compound & space group & case & functional & remark & density of states N(E) averaged over approximately E$_{F}$ ± 0.4 eV [states/eV per atom] \\
\hline
CSi$_{3}$ & P3m1 & P-for-C substitution (PC), doped with 25% phosphorus & LDA & - & 0.186 \\
LaRu3Si2 & P6/mmm & Sb substituting for Si, 8.33% Sb & PBEsol & - & 0.754 \\
3R-CNb$_{2}$S$_{2}$ & - & - & PBE+D3(BJ) & - & 0.290 \\
CSi & Pmma & Al-for-Si substitution (AlSi) (next to 4 C), 1 out of 16 & r2SCAN & - & 0.094 \\
Ag6InSn & P4/mmm & Pb substituting for In, 1 in 4 & MS2 & doubtful: the k-mesh, or the interpolation on it, may be too coarse & 0.255 \\
HfS$_{2}$Te & - & Bi-for-Te substitution (BiTe) in a sheet, doped with 25% bismuth & PBE & - & 0.197 \\
C$_{2}$MoTa & P$\bar{6}$m2 & neutral vacancy on the Mo sublattice (VMo), 36-atom simulation cell & r2SCAN & - & 0.424 \\
C$_{4}$GeSi$_{3}$Sn$_{2}$ & P3m1 & B-for-C substitution (BC) (next to 3 Si and 1 Sn), 1 out of 16 & PBEsol & - & 0.070 \\